DFT results

NaTlS2O7 (P-1) by DFT-HSE06 -> theoretical band gap 6.3 eV
TlIn2GaBr4 (P2/m, No. 10) by r2SCAN+rVV10 -> theoretical band gap 1.4 eV